Calculated properties

AlRh (space group No. 221), hop of a host Al atom into an adjacent Al vacancy, jump distance 2.98 Å, fractional displacement (1, 0, 0) / LAK + a wind-force scattering model (remark: the same calculation in r2SCAN missed its lab check; the calculated sign isn't robust; its sign is often wrong in transition metals) / electromigration wind-force coefficient K, Z*$_{wind}$ × ρ, with j parallel to the jump vector (negative = force in the direction of electron flow) -8 μΩ-cm
W (space group Im-3m), jump of one solute Co atom into a neighboring W vacancy, 2.74 Å jump with fractional vector 0.5, 0.5, 0.5 / r²SCAN + a wind-force scattering model (remark: this method missed its lab check; rough, as its electronic state may switch along the path; the functionals differ widely; its sign is often wrong in transition metals) / electromigration wind-force coefficient K, Z*$_{wind}$ × ρ, with j parallel to the jump vector (negative = force in the direction of electron flow) -54 μΩ-cm
PdSi (space group No. 62), hop of a host Si atom into an adjacent Si vacancy, jump distance 3.61 Å, fractional displacement (0.15, -0.5, -0.5) / PBEsol + a wind-force scattering model (remark: the same calculation in r2SCAN missed its lab check; its sign is often wrong in transition metals) / electromigration wind-force coefficient K, Z*$_{wind}$ × ρ, with j parallel to the jump vector (negative = force in the direction of electron flow) -110 μΩ-cm
Cu (space group Fm-3m), jump of one solute Sb atom into a neighboring Cu vacancy, 2.53 Å jump with fractional vector 0, 0.5, 0.5 / r²SCAN + a wind-force scattering model (remark: this method missed its lab check) / electromigration wind-force coefficient K, Z*$_{wind}$ × ρ, with j parallel to the jump vector (negative = force in the direction of electron flow) -340 μΩ-cm
Ag (space group No. 225), exchange of a solute Ir atom with a neighboring Ag vacancy, jump distance 2.9 Å, fractional displacement (0, 0.5, 0.5) / RPBE + a wind-force scattering model (remark: the same calculation in r2SCAN missed its lab check) / electromigration wind-force coefficient K, Z*$_{wind}$ × ρ, with j parallel to the jump vector (negative = force in the direction of electron flow) -556 μΩ-cm
Ir (space group Fm-3m), jump of one solute Sb atom into a neighboring Ir vacancy, 2.72 Å jump with fractional vector 0, 0.5, 0.5 / PBEsol + a wind-force scattering model (remark: the same calculation in r2SCAN missed its lab check; its sign is often wrong in transition metals) / electromigration wind-force coefficient K, Z*$_{wind}$ × ρ, with j parallel to the jump vector (negative = force in the direction of electron flow) 81 μΩ-cm
ScAl (space group Pm-3m), jump of one host Sc atom into a neighboring Sc vacancy, 3.37 Å jump with fractional vector 1, 0, 0 / PBEsol + a wind-force scattering model (remark: the same calculation in r2SCAN missed its lab check; may depend on the cell's size; the crystal distorts easily, so it may depend on the cell; the calculated sign isn't robust; its sign is often wrong in transition metals) / electromigration wind-force coefficient K, Z*$_{wind}$ × ρ, with j parallel to the jump vector (negative = force in the direction of electron flow) -24 μΩ-cm
LiAl (space group Fd-3m), jump of one host Al atom into a neighboring Al vacancy, 2.75 Å jump with fractional vector -0.25, 0.25, 0.25 / PBEsol + a wind-force scattering model (remark: the same calculation in r2SCAN missed its lab check; may be far off, as the crystal has few carriers) / electromigration wind-force coefficient K, Z*$_{wind}$ × ρ, with j parallel to the jump vector (negative = force in the direction of electron flow) -245 μΩ-cm
Ru (space group No. 194), exchange of a solute Mn atom with a neighboring Ru vacancy, jump distance 2.7 Å, fractional displacement (1, 1, 0) / PBEsol + a wind-force scattering model (remark: the same calculation in r2SCAN missed its lab check; the calculated sign isn't robust; its sign is often wrong in transition metals) / electromigration wind-force coefficient K, Z*$_{wind}$ × ρ, with j parallel to the jump vector (negative = force in the direction of electron flow) 14 μΩ-cm
CoSi (space group P213), jump of one host Si atom into a neighboring Si vacancy, 2.71 Å jump with fractional vector -0.19, 0.31, 0.5 / r²SCAN + a wind-force scattering model (remark: this method missed its lab check; the scattering model may not suit this case; may be far off, as the crystal has few carriers; rough, as its electronic state may switch along the path; not relaxed in its magnetic state; its sign is often wrong in transition metals) / electromigration wind-force coefficient K, Z*$_{wind}$ × ρ, with j parallel to the jump vector (negative = force in the direction of electron flow) 183 μΩ-cm
ScSi (space group No. 63), hop of a host Sc atom into an adjacent Sc vacancy, jump distance 3.31 Å, fractional displacement (0, 0.28, -0.5) / RPBE + a wind-force scattering model (remark: the same calculation in r2SCAN missed its lab check; its sign is often wrong in transition metals) / electromigration wind-force coefficient K, Z*$_{wind}$ × ρ, with j parallel to the jump vector (negative = force in the direction of electron flow) -128 μΩ-cm
Au (space group No. 225), exchange of a solute Re atom with a neighboring Au vacancy, jump distance 2.92 Å, fractional displacement (0, 0.5, 0.5) / RPBE + a wind-force scattering model (remark: the same calculation in r2SCAN missed its lab check; the functionals differ widely; not relaxed in its magnetic state; may depend on the cell's size) / electromigration wind-force coefficient K, Z*$_{wind}$ × ρ, with j parallel to the jump vector (negative = force in the direction of electron flow) -387 μΩ-cm
NiSi$_2$ (space group No. 225), hop of a host Si atom into an adjacent Si vacancy, jump distance 2.69 Å, fractional displacement (0, 0, 0.5) / r²SCAN + a wind-force scattering model (remark: this method missed its lab check; the real crystal may never be dilute in its defects; its sign is often wrong in transition metals) / electromigration wind-force coefficient K, Z*$_{wind}$ × ρ, with j parallel to the jump vector (negative = force in the direction of electron flow) -64 μΩ-cm
Rh$_2$Si (space group No. 62), hop of a host Rh atom into an adjacent Rh vacancy, diffusion step of 2.81 Å between crystallographically equivalent Rh sites on 4c, each with Si as closest atom at 2.39 Å, displacement 0.32, -0.5, 0.14 in lattice coordinates / r²SCAN + a wind-force scattering model (remark: this method missed its lab check; its sign is often wrong in transition metals) / electromigration wind-force coefficient K, Z*$_{wind}$ × ρ, with j parallel to the jump vector (negative = force in the direction of electron flow) -176 μΩ-cm / electron-wind coefficient K = Z*$_{wind}$ ρ for current along a (negative for a push along the electron flow) 57 μΩ-cm / electron-wind force coefficient K, Z$_{wind}$ × ρ, b-axis current (minus sign means driven along the electron flow) -332 μΩ-cm
AlRe$_2$ (space group No. 139), hop of a host Re atom into an adjacent Re vacancy, jump distance 2.98 Å, fractional displacement (-1, 0, 0) / PBEsol + a wind-force scattering model (remark: the same calculation in r2SCAN missed its lab check; its sign is often wrong in transition metals) / electromigration wind-force coefficient K, Z*$_{wind}$ × ρ, with j parallel to the jump vector (negative = force in the direction of electron flow) -164 μΩ-cm
Mo (space group No. 229), exchange of a solute Rh atom with a neighboring Mo vacancy, jump distance 2.73 Å, fractional displacement (0.5, 0.5, 0.5) / LAK + a wind-force scattering model (remark: the same calculation in r2SCAN missed its lab check; its sign is often wrong in transition metals) / electromigration wind-force coefficient K, Z*$_{wind}$ × ρ, with j parallel to the jump vector (negative = force in the direction of electron flow) -247 μΩ-cm
Al (space group No. 225), exchange of a solute Rh atom with a neighboring Al vacancy, jump distance 2.83 Å, fractional displacement (0, 0.5, 0.5) / PBEsol + a wind-force scattering model (remark: the same calculation in r2SCAN missed its lab check) / electromigration wind-force coefficient K, Z*$_{wind}$ × ρ, with j parallel to the jump vector (negative = force in the direction of electron flow) -523 μΩ-cm
Pd$_2$Si (space group No. 189), hop of a host Pd atom into an adjacent Pd vacancy, Pd(3f) → equivalent Pd(3f), d = 2.97 Å, jump vector (0.26, -0.26, 0) in units of a, b, c / PBEsol + a wind-force scattering model (remark: the same calculation in r2SCAN missed its lab check; the crystal distorts easily, so it may depend on the cell; may depend on the cell's size; its sign is often wrong in transition metals) / electromigration wind-force coefficient K, Z*$_{wind}$ × ρ, with j parallel to the jump vector (negative = force in the direction of electron flow) -151 μΩ-cm
AlMo$_3$ (space group No. 223), hop of a host Mo atom into an adjacent Mo vacancy, jump distance 2.47 Å, fractional displacement (0.5, 0, 0) / r²SCAN + a wind-force scattering model (remark: this method missed its lab check; the calculated sign isn't robust; its sign is often wrong in transition metals) / electromigration wind-force coefficient K, Z*$_{wind}$ × ρ, with j parallel to the jump vector (negative = force in the direction of electron flow) -107 μΩ-cm
Al$_3$Ru$_2$ (space group No. 139), hop of a host Ru atom into an adjacent Ru vacancy, jump distance 3.08 Å, fractional displacement (0, -1, 0) / r²SCAN + a wind-force scattering model (remark: this method missed its lab check; its sign is often wrong in transition metals) / electromigration wind-force coefficient K, Z*$_{wind}$ × ρ, with j parallel to the jump vector (negative = force in the direction of electron flow) -554 μΩ-cm
NbAl$_3$ (space group No. 139), hop of a host Al atom into an adjacent Al vacancy, 2.71 Å hop from the Al 4d site to a symmetry-equivalent site, Δr = (-0.5, 0.5, 0) in fractional coordinates, D022 phase / r²SCAN + a wind-force scattering model (remark: this method missed its lab check; the scattering model may not suit this case; may be far off, as the crystal has few carriers; its sign is often wrong in transition metals) / electromigration wind-force coefficient K, Z*$_{wind}$ × ρ, with j parallel to the jump vector (negative = force in the direction of electron flow) -123 μΩ-cm
W$_5$Si$_3$ (space group No. 140), hop of a host W atom into an adjacent W vacancy, W(16k) → equivalent W site, jump distance 2.73 Å, fractional displacement (-0.2, 0.2, 0) / r²SCAN + a wind-force scattering model (remark: this method missed its lab check; the calculated sign isn't robust; its sign is often wrong in transition metals) / electromigration wind-force coefficient K, Z*$_{wind}$ × ρ, with j parallel to the jump vector (negative = force in the direction of electron flow) -33 μΩ-cm
WAl$_5$ (space group No. 182), hop of a host Al atom into an adjacent Al vacancy, Al(6g) → equivalent site, jump length 2.79 Å, fractional displacement (0.33, 0.66, 0) / r²SCAN + a wind-force scattering model (remark: this method missed its lab check; the scattering model may not suit this case; its sign is often wrong in transition metals) / electromigration wind-force coefficient K, Z*$_{wind}$ × ρ, with j parallel to the jump vector (negative = force in the direction of electron flow) -32 μΩ-cm
Pt2Al3 (space group P-3m1), jump of one host Pt atom into a neighboring Pt vacancy, 2.98 Å jump with fractional vector 0.33, 0.67, -0.33 / r²SCAN + a wind-force scattering model (remark: this method missed its lab check; its sign is often wrong in transition metals) / electromigration wind-force coefficient K, Z*$_{wind}$ × ρ, with j parallel to the jump vector (negative = force in the direction of electron flow) -458 μΩ-cm / electron-wind coefficient K = Z*$_{wind}$ ρ for current along c (negative for a push along the electron flow) -596 μΩ-cm / electron-wind parameter K, effective wind charge number multiplied by resistivity, current in the basal plane perpendicular to c (negative sign: push along the electron flow) -389 μΩ-cm